First-principles data

- NaPO3NH3 [P63], N on O's site: r²SCAN with HSE06 band edges unpaired electrons (charge +1) 2, unpaired electrons (charge 0) 1, unpaired electrons (charge -1) 0.00
- CsOH·2H2O [Pca21], Cl on O's site, site 4a at 0.2 0.19 0.69: HSE06 transition level above valence band (+1/-1) 4.73 eV, transition level below conduction band (+1/-1) 1.70 eV
- (100) MnRbCl3 surface [Pm-3m], terminated by half a plane of RbCl, with MnCl2 beneath: r²SCAN+U outer atoms move out from slab middle (Rb) -0.32 Å, outer atoms move out from slab middle (Cl) 0.02 Å
- Ni3Cs2S4 [P6_3/mmc], Sr-for-Cs substitution, at the chemical potential limit most favorable to the defect: r²SCAN+rVV10 with HSE06 band edges (remark: further charges may be stable) formation energy with Fermi level in mid gap 1.80 eV
- BaGa2As2 [P21/c], Te on As's site, site 4e at 0.24 0.68 0.05: r²SCAN+rVV10 with HSE06 band edges (remark: further charges may be stable) zero phonon line (hole capture at charge -1) 1.50 eV, relaxation energy (hole capture at charge -1) 0.33 eV, mean phonon energy (hole capture at charge -1) 15 meV, lower bound on the Huang Rhys factor (hole capture at charge -1) 21.7, classical barrier to nonradiative capture (hole capture at charge -1) 1.01 eV, emission peak if radiative (hole capture at charge -1) 1.16 eV
- Cd4Te3Se [R3m], Se antisite on the Cd site, 3a site at (0, 0, 0.74): r²SCAN+rVV10 with HSE06 band edges (remark: further charges may be stable) zero phonon line (electron capture at charge +1) 1.03 eV, relaxation energy (electron capture at charge +1) 0.53 eV, mean phonon energy (electron capture at charge +1) 16 meV, classical barrier to nonradiative capture (electron capture at charge +1) 0.12 eV, emission peak if radiative (electron capture at charge +1) 0.50 eV, emission width at 300 K (electron capture at charge +1) 0.40 eV
- Cu3PSe2S2 [Pmn2_1], small electron polaron: r2SCAN (remark: no self-trapped carrier was found) trapping energy 0.00 eV
- Al4Sc2Sr6O15 [C2], La-for-Sr substitution, 2b (0 0.94 0.5), allowed μi giving the lowest defect E_form: r²SCAN with HSE06 band edges (remark: further charges may be stable) formation energy with Fermi level at valence band top (charge +1) -4.18 eV
- Ga0.756Al0.244Sb [F-43m], random alloy: HSE06 calculated band gap with spin-orbit coupling 0.96 eV, calculated gap bowing 0.29 eV
- NiMnP2O7 [C2], (20-1) surface, ending in O over O, half a plane of NiMnP2O2 and O, from the bulk band edges: HSE06 electron affinity 3.44 eV
- BiAg2SbSe4 [Imma], Sn-for-Bi substitution: r²SCAN with HSE06 band edges unpaired electrons (charge 0) 1, unpaired electrons (charge -1) 0.00
- (101) Ti2CuLa5O7S5 surface [Pnma], terminated by S (out of LaS), with La (out of LaS) and OS beneath, from the bulk band edges: r2SCAN electron affinity 3.48 eV